According to r²SCAN with HSE06 band edges, Ga deposited on ZnS (110) (remark: this method failed a lab check: a barrier's change between two contacts on one III–V crystal; this method failed a lab check: a barrier's change between two nitrides or other such compounds on Si or Ge) has an E$_{c}$ − E$_{F}$ at the interface of 1.00 eV and an E$_{F}$ − E$_{v}$ at the interface of 2.36 eV.